compound, space group, method, remark, result
Sc₄FeAl₃, Im3̄m, r2SCAN, -, largest local moment 2.23 μB; net magnetization 0.04 T; abs((N_↑ − N_↓)/(N_↑ + N_↓)) at EF 50 %; energy gain of the FM state over the most stable alternative spin configuration 23 meV per magnetic atom
BiRu₂O₆, P3̄1m, r2SCAN, -, largest local moment 1.29 μB; net magnetization 0.00 T; energy gain of the FM state over the most stable alternative spin configuration -39 meV per magnetic atom
MgAlCrS₄, Imma, r2SCAN+rVV10, -, largest local moment 2.77 μB; net magnetization 0.00 T; energy gain of the FM state over the most stable alternative spin configuration -7 meV per magnetic atom
LaNi₄Pt, Cmmm, r2SCAN, -, largest local moment 0.56 μB; net magnetization 0.23 T; abs((N_↑ − N_↓)/(N_↑ + N_↓)) at EF 54 %; energy gain of the FM state over the most stable alternative spin configuration 25 meV per magnetic atom
TiCrSi₄, P2, r2SCAN, -, largest local moment 1.07 μB; net magnetization 0.00 T; abs((N_↑ − N_↓)/(N_↑ + N_↓)) at EF 0.00 %; energy gain of the FM state over the most stable alternative spin configuration -15 meV per magnetic atom
Ba₉In₃O₂, P3̄m1, r2SCAN, the magnetic order is undecided, largest local moment 0.17 μB; net magnetization 0.05 T; abs((N_↑ − N_↓)/(N_↑ + N_↓)) at EF 37 %
Al₄Cr₂O₉, P3̄c1, r2SCAN+U, -, largest local moment 2.41 μB; net magnetization 0.00 T; energy gain of the FM state over the most stable alternative spin configuration -30.5 meV per magnetic atom
ScTiO, Imma, r2SCAN, the magnetic order is undecided, largest local moment 0.09 μB; net magnetization 0.07 T; abs((N_↑ − N_↓)/(N_↑ + N_↓)) at EF 1 %; energy gain of the FM state over the most stable alternative spin configuration 2 meV per magnetic atom
Ag₆VF₁₂, R3̄, r2SCAN, the magnetic order is undecided, largest local moment 0.43 μB; net magnetization 0.04 T; abs((N_↑ − N_↓)/(N_↑ + N_↓)) at EF 98 %
Mn4PdS8, C2/m, r2SCAN, -, largest local moment 3.36 μB; net magnetization 0.00 T; abs((N_↑ − N_↓)/(N_↑ + N_↓)) at EF 0.00 %; energy gain of the FM state over the most stable alternative spin configuration -11 meV per magnetic atom
Pu₂ZnGa₃, P6₃/mmc, r2SCAN, the magnetic order is undecided, largest local moment 5.11 μB; net magnetization 1.15 T; abs((N_↑ − N_↓)/(N_↑ + N_↓)) at EF 40 %; energy gain of the FM state over the most stable alternative spin configuration 3 meV per magnetic atom
distorted infinite-layer CaFeO₂, -, r2SCAN+U, -, largest local moment 3.35 μB; net magnetization 0.00 T; energy gain of the FM state over the most stable alternative spin configuration -92 meV per magnetic atom